compound	symmetry	case	theory	result
trigonal BaP₂O₆	P3̄1m	in the unit cell of RaP₂O₆	r2SCAN	total (electronic + ionic) dielectric constant 11.1
orthorhombic La₄PtIn₃	Pmm2	in the unit cell of La₄NiIn₃	PBEsol	electronic density of states near the Fermi level (within about 0.2 eV) 0.957 states/eV per atom
orthorhombic ordered Sn₀.₇₅Si₀.₂₅	Pmma	-	PBEsol	volume per atom 30.7 A^3/atom
orthorhombic Ba₂AuSb	Amm2	-	vdW-DF3-opt1	volume per atom 35.5 A^3/atom
cubic Y₂CuAu	Fm3̄m	-	PBEsol	electronic density of states near the Fermi level (within about 0.2 eV) 0.589 states/eV per atom; average band velocity magnitude at EF 4.709 10⁵ m/s; Drude ħω_p (rms average over x, y and z) 4.373 eV; direction-averaged resistivity scaling figure of merit (ρ0λ) 14.59 10⁻¹⁶ Ω m²
tetragonal CsAcF₄	P4/mmm	-	PBEsol	B0 52 GPa
tetragonal TiTaNbAl₅	P4/mmm	-	PBEsol	calculated energy gap 0.00 eV
YScSn2	Amm2	-	SevenNet-0 (machine-learned potential)	volume per atom 26.1 A^3/atom